{"formula": "monoclinic K2AcBiSe4", "sg": "P2/m", "case": "Ba-on-Ac substitution (BaAc), substitution level 1/4", "xc": "HSE06", "energy of substitution [eV]": 2.65}
{"formula": "tetragonal SrCa11", "sg": "P4/mmm", "xc": "r2SCAN", "unit-cell parameter a [Å]": 5.648, "lattice constant c [Å]": 16.67}
{"formula": "TiW", "sg": "R3", "case": "Nb substituting for Ti (12-fold site), 1 in 16", "xc": "HSE06", "energy of substitution [eV]": 0.31}
{"formula": "Ca5Ag4Zn", "sg": "P4/mmm", "case": "(101) surface, 3.6 Å film", "xc": "r2SCAN+rVV10", "electronic density of states near the Fermi level (within about 0.2 eV) [states/eV per atom]": 0.614}
{"formula": "orthorhombic Cu2HgSiSe2Te2 (110) surface", "sg": "Fmm2", "case": "14.8 Å thick film", "xc": "PET-OMat-S (machine-learned potential)", "γ_surf [J/m2]": 0.32}
{"formula": "tetragonal SnSi4CGe4", "sg": "I-4m2", "case": "P-on-C substitution (PC), substitution level 1/5", "xc": "HSEsol", "electronic density of states near the Fermi level (within about 0.4 eV) [states/eV per atom]": 0.110}
{"formula": "trigonal Li2ThBr6", "sg": "P-31m", "case": "isolated sheet, layer count 1", "xc": "r2SCAN+D3(BJ)", "ionization potential (IP) [eV]": 7.88}
{"formula": "rhombohedral BaPdNiGa (11-20) surface", "sg": "R3m", "case": "8.6 Å thick film", "xc": "vdW-DF-cx", "calculated VBM–CBM gap [eV]": 0.00}